First-principles data

| Compound | System | Theory | Remark | Result |
|---|---|---|---|---|
| one-OH-one-H-per-dimer Ge(100)-(2×1) with all OH on the same side of the row, after 2.3 nm⁻² of the OH is displaced by F | 1.28 nm² supercell | r2SCAN+rVV10 | - | mean Bader charge before modification of surface Ge bonded to 1 F of the added atoms 0.42 e; mean QTAIM (Bader) atomic charge of surface Ge in the modified surface, 1 added F attached 0.68 e; mean Ge–Ge back-bond length before modification, for back bonds that stay intact, surface Ge bonded to 1 of the added F 2.468 Å; ⟨d(Ge–Ge)⟩ of the intact back bonds after modification for surface Ge bonded to 1 of the added F atoms 2.466 Å |
| initially bare TaN(100) in its cubic phase, after O-for-N substitution of 10.4 N per nm² at 2 O per N | 0.77 nm² supercell | r2SCAN+rVV10 | a rebuilt layer, which a real surface needn't reach; r2SCAN+rVV10's magnetism here may be an artefact; the slab may be too thin; the starting surface has a lower form | mean Bader charge before modification of surface Ta bonded to 1 O of the added atoms 1.65 e; mean QTAIM (Bader) atomic charge of surface Ta in the modified surface, 1 added O attached 1.67 e; average backbond length to N before the modification for surface Ta bound to 1 of the added O (intact backbonds only) 2.224 Å; average backbond length to N after the modification for surface Ta bound to 1 of the added O (intact backbonds only) 2.233 Å |
| fluorinated anatase TiO2(001) with 4.7 terminal F per nm², after adsorption of 0.8 HF per nm² | 1.28 nm² supercell | r2SCAN+rVV10 | a rebuilt layer, which a real surface needn't reach | mean Bader charge before modification of surface O bonded to 1 H of the added atoms -1.08 e; mean QTAIM (Bader) atomic charge of surface O in the modified surface, 1 added H attached -1.10 e; average backbond length to Ti before the modification for surface O bound to 1 of the added H (intact backbonds only) 1.825 Å; average backbond length to Ti after the modification for surface O bound to 1 of the added H (intact backbonds only) 1.780 Å |
| tetragonal SrTiO3(001) with SrO termination, initially bare, after uptake of 9.9 HCl/nm² | 1.21 nm² supercell | r2SCAN+rVV10 | a rebuilt layer, which a real surface needn't reach | mean Bader charge on the unmodified surface, lifted Sr bonded to 5 added Cl 1.61 e; Bader charge after modification (mean), lifted surface Sr bonded to 5 added Cl 1.63 e |
| diamond(111), with one H on each top C atom, after replacing 13.7 H per nm² by Cl | 0.88 nm² supercell | r2SCAN+rVV10 | this coverage is unstable against its neighbours, or a lower structure was missed | mean Bader charge before modification of surface C bonded to 1 Cl of the added atoms 0.02 e; mean QTAIM (Bader) atomic charge of surface C in the modified surface, 1 added Cl attached 0.12 e; mean C–C back-bond length before modification, for back bonds that stay intact, surface C bonded to 1 of the added Cl 1.532 Å; ⟨d(C–C)⟩ of the intact back bonds after modification for surface C bonded to 1 of the added Cl atoms 1.541 Å |
| AlN(0001) surface precovered with 3/4 ML OH and 1/4 ML H2O atop Al, with 6.0 HCl per nm² then adsorbed | 1.00 nm² supercell | r2SCAN+rVV10 | a rebuilt layer, which a real surface needn't reach; the polar slab has an unscreened field; the starting surface has a lower form | mean Bader charge before modification of surface N bonded to 1 H of the added atoms -2.49 e; mean QTAIM (Bader) atomic charge of surface N in the modified surface, 1 added H attached -2.04 e; average backbond length to Al before the modification for surface N bound to 1 of the added H (intact backbonds only) 1.890 Å; average backbond length to Al after the modification for surface N bound to 1 of the added H (intact backbonds only) 1.862 Å |
| initially unpassivated gold (111) surface with chlorine adsorbed to an areal density of 20.6 atoms/nm² | 0.87 nm² supercell | r2SCAN+rVV10 | a lower structure may exist; a rebuilt layer, which a real surface needn't reach | mean Bader charge on the unmodified surface, lifted Au bonded to 4 added Cl -0.03 e; Bader charge after modification (mean), lifted surface Au bonded to 4 added Cl 0.84 e |
| S-covered ZrN(100) at a coverage of 14.3 S atoms/nm², starting from the clean surface | 0.84 nm² supercell | r2SCAN+rVV10 | a rebuilt layer, which a real surface needn't reach; its electronic state is in doubt; the slab may be too thin | mean Bader charge on the unmodified surface, lifted Zr bonded to 4 added S 1.99 e; Bader charge after modification (mean), lifted surface Zr bonded to 4 added S 2.22 e; average length on the unmodified surface of the back bonds to N that stay intact, for surface Zr later lifted and bonded to 4 added S 2.293 Å; Zr–N bond length following modification, averaged over the intact back bonds of raised surface Zr bonded to 4 added S 2.098 Å |